First-principles data

Q: What does HSE give for magnesium-site lithium in magnesium sesquicarbide (C2/m) (substituted fraction x = 1/24) (remark: doubtful: it includes the strain energy of another functional's geometry)?
A: The substitution energy E_sub is 1.04 eV.